With r²SCAN, we obtain for Ti₄CuInN₂ (#187) a density of states within about 0.2 eV of the Fermi level of 0.533 states/eV per atom.